DFT results

Q: What does HSE06 on r2SCAN geometries give for a Zn atom (bonded to 3 O; 2.45 Å from the defect) at interstitial H (charge -1; as a hydroxyl; nearest metals Zn at 2.5 Å, In at 2.5 Å, Zn at 2.5 Å, In at 2.6 Å and Zn at 2.6 Å) in amorphous InGaZnO4 (cooled at 3 K/ps) (remark: such values missed their lab check; a learned potential made the glass; it may ionize in a larger cell; metals trap two of the electrons, and in HSE06 such forms are almost never as stable as charge +1; includes a lasting rearrangement of the glass)?
A: The ⁶⁷Zn quadrupole coupling C_Q (eQV_zz/h) is 20.9 MHz.

Task: estimate the LAK on r2SCAN geometries result for a Zn atom (neighbours O at 1.86, 1.95 and 2.05 Å; H at 1.67 Å; nearest metal Zn at 2.72 Å; 1.67 Å from the defect) at interstitial H (charge -1; as H on metal; nearest metals Zn at 1.7 Å, Ga at 1.9 Å, Zn at 2.1 Å, Ga at 2.4 Å and Zn at 2.9 Å) in amorphous In-Ga-Zn-O (In:Ga:Zn = 1:3:6) (remark: such values missed their lab check; a learned potential made the glass; usually not the lowest form at this charge).
Answer: ⁶⁷Zn quadrupole coupling C_Q (eQV_zz/h) -24.4 MHz and quadrupolar asymmetry parameter ηQ 0.26